At the r2SCAN+rVV10 level, Hg3BeTe4 in I-42m shows an elastic shear modulus of 18 GPa and a Young's modulus of 47 GPa.
According to DFT-r2SCAN, Co2InZr2 in P4/mbm, No. 127 has an elastic shear modulus of 61 GPa and a Young's modulus of 157 GPa.
According to DFT-r2SCAN, AuMn2Ti3 in P-3m1, No. 164 has an elastic shear modulus of 24 GPa and a Young's modulus of 67 GPa.
At the r2SCAN+rVV10 level, paraelectric LN in R-3c, No. 167 shows an elastic shear modulus of 103 GPa and a Young's modulus of 255 GPa. In the lab, LiNbO3 (R3c) shows a shear modulus of 68 GPa and a Young's modulus of 170 GPa.